First-principles data

According to r²SCAN, MgAlO(PO4) in P21/c, no. 14 has a K/G of 2.00, a P-wave velocity VP of 7.94 km/s, a shear-wave speed cs of 4.35 km/s, a mean sound speed of 4.85 km/s, a Debye temperature of 629 K and a κL,min of 1.8 W/(m K).

According to r²SCAN, Cs2Pd(SeO3)2 in C2/m, no. 12 has a CBM effective mass of 1.40 mₑ.

According to r²SCAN, LaAlSn2 in P4/mmm, no. 123 has an ε′(633 nm) of -15 and a dielectric loss factor ε″ at 633 nm wavelength of 17.

At the r2SCAN+rVV10 level, Fr2GeAs2 in Ibam, no. 72 shows an average Bader charge of Fr of 0.74 e, an average Bader charge of Ge of 0.41 e and an average Bader charge of As of -0.94 e.